First-principles data

When the (10-10) surface of CuPd6AuSn4 (P-3m1) (7.8 Å film) is calculated with HSE06, the calculated band gap E<sub>g</sub> is 0.00 eV.

When As6 Cd3 Sb2 Sn4 Zn1 (P1) is calculated with HSE06, the calculated band gap E<sub>g</sub> is 0.21 eV.